DFT results

Calculations on the (110) surface of Rb2SiF6 (Fm-3m) (11.9 Å film) with r2SCAN meta-GGA yield an ionization potential of 8.51 eV.
Calculations on the (11-20) surface of CsNaHgF6 (P312) (8.9 Å film) with DFT-LDA yield an ionization potential of 7.95 eV.